DFT results

Q: What does r²SCAN-D4//ωB97X-D3(BJ) give for the gas-phase reaction CH3C(O)OH + Si(OH)(OSiH3)3 → H2O + Si(OSiH3)3(OC(O)(CH3)) (second reactant: a molecular model of a lone silanol; surface modeled: silica) (remark: not checked against measurements)?
A: The ΔH‡(298 K) relative to separated reactants on the singlet surface is 16.1 kJ/mol.

Q: What does r²SCAN+rVV10 give for the 4-formula-unit SrTiO₃ perovskite supercell with 1 Zr substituted for Ti (biaxially strained (110) film, ε = 0%, space group P1, pseudo-cubic frame with a ≤ b) (remark: not checked against measurements; for one orientation of the dopants; omits the quantum motion that keeps real SrTiO3 non-polar; includes local shifts around the defects)?
A: The average Ti polar off-centering along a is 0.054 angstrom, the mean Ti polar displacement along the b axis is 0.055 angstrom and the average polar displacement of Ti along c is 0.071 angstrom.